DFT results

PBEsol run on NaTlFe2S4 [Cm] (remark: not the ground state; doubtful: the cell and its end members may not have kept one structure) finished: energy of mixing from TlFeS2 and NaFeS2 in the C2/m structure = 24.00 meV/atom